Simulation summary

rMGGAC predicts that trigonal CrIrGa [P3m1, trigonal] has a magnetic moment of 1.07 μB/atom.

HISS gives tetragonal Mn$_4$FePtNi$_4$ [P4/m, tetragonal] (remark: doubtful: it relaxed to a cell whose proportions differ from the given one's by over 8%) a magnetic moment of 2.46 μB/atom.